First-principles data

| formula | symmetry | theory | reflectance trough wavelength [nm] | reflectance at the dip minimum [%] |
|---|---|---|---|---|
| VGaAl | Cmmm, no. 65 | r2SCAN | 520 | 49 |
| Hf2Sb3Te | Cm | r2SCAN+rVV10 | 700 | 43 |
| CaY₅Bi₆ | C2/m, no. 12 | r2SCAN+rVV10 | 570 | 34 |
| cubic Laves phase YCo₂ | - | r2SCAN | 410 | 51 |
| Ba₃Pd₂Bi₃ | Cmcm, no. 63 | r2SCAN+rVV10 | 600 | 32 |
| Zr₂CuZn₁₆ | R3m, no. 160 | r2SCAN | 530 | 51 |
| BaAu2SbAs | P21/m | r2SCAN+rVV10 | 690 | 39 |
| ScHfFeCo | F-43m, no. 216 | r2SCAN | 510 | 45 |
| Ru₂HfGa | P4/mmm, no. 123 | r2SCAN | 690 | 37 |
| YMgPd₄In₂ | R-3m, no. 166 | r2SCAN | 420 | 35 |
| Cu₆ZnIn | Pmm2, no. 25 | r2SCAN | 390 | 39 |
| Nb₂NiZn₃ | P6₃/mmc, no. 194 | r2SCAN | 400 | 49 |
| Ru₂Rh | Cm, no. 8 | r2SCAN | 700 | 71 |
| IrBi₄ | I4₁/a, no. 88 | r2SCAN+rVV10 | 520 | 53 |
| La3Pd4Cu2 | C2/m | r2SCAN | 660 | 43 |
| MoP₄ | C2/c, no. 15 | r2SCAN | 440 | 41 |
| MgAuIn | P-62m, no. 189 | r2SCAN | 640 | 64 |
| V₂CrFe | Fm-3m, no. 225 | r2SCAN | 410 | 50 |
| TiNiRhIn | I-4m2 | r2SCAN | 480 | 49 |
| Sc₆PS₅ | C2/m, no. 12 | r2SCAN | 460 | 5 |
| TiCo₄Zn | F-43m, no. 216 | r2SCAN | 490 | 54 |
| La₂Rh₃AuSn₄ | P-4m2, no. 115 | r2SCAN | 400 | 34 |
| YCuAgAl | F-43m | r2SCAN | 630 | 47 |
| Sc2Pd3Ag4 | C2/m | r2SCAN | 720 | 43 |